Task: estimate the r2SCAN+rVV10 result for one N2 molecule in glassy Y2Si2O7 (at one cell's bottleneck, in a ring of 3 Y, 2 Si and 5 O atoms, centred 1.74 Å from the nearest atom of the undisturbed glass, closest contact N to O 2.27 Å, at the transition state) (remark: a learned potential made the glass; bonds of the glass change; a lower path may be missing).
Answer: highest harmonic vibrational wavenumber of the guest in the rigid glass 2370 cm⁻¹, ω_harm of the guest (2nd highest mode, fixed host) 430 cm⁻¹, harmonic wavenumber ν̃ of the 3rd highest guest mode in a rigid glass matrix 310 cm⁻¹, 4th highest harmonic frequency of the guest (host atoms fixed) 250 cm⁻¹ and 5th highest harmonic frequency of the guest (host atoms fixed) 210 cm⁻¹